{"formula": "bare (0001) surface of β-Si3N4 in a reconstructed form", "case": "one impact of a neutral 75 eV Ar atom, normal impact, 0.1 Å off the highest Si site, straight-line path 0.10 Å from an Si 0.6 Å beneath the top and 1.66 Å from an N at the top, slab temperature 0 K, depth zero at the host's top atom, positive beneath and negative above it", "xc": "r2SCAN molecular dynamics", "remark": "one trajectory, not a mean", "E_kin,slab(t = 0.7 fs) [eV]": 0.00, "E_kin,slab(t = 4.1 fs) [eV]": 0.00, "E_kin,slab(t = 7.5 fs) [eV]": 0.00, "E_kin,slab(t = 11 fs) [eV]": 0.10, "E_kin,slab(t = 14.7 fs) [eV]": 5.22, "E_kin,slab(t = 15.7 fs) [eV]": 13.20}
{"formula": "clean Si(100)-p(2×2) asymmetric-dimer surface after addition of 8.5 F/nm²", "case": "one impact of a neutral 25 eV Ar atom, normal incidence, aimed 0.1 Å from the highest Si atom, on a line passing 0.78 Å from an F 1.4 Å above the top and 0.10 Å from an Si at the top, slab at 0 K, depths below the host's highest atom, negative above it", "xc": "r2SCAN molecular dynamics", "remark": "one trajectory, not a mean", "E_kin,slab(t = 93.5 fs) [eV]": 12.49, "E_kin,slab(t = 178.2 fs) [eV]": 4.82, "E_kin,slab(t = 262.2 fs) [eV]": 7.27, "E_kin,slab(t = 387.8 fs) [eV]": 7.89, "E_kin,slab(t = 471.2 fs) [eV]": 7.55, "E_kin,slab(t = 512.7 fs) [eV]": 6.67}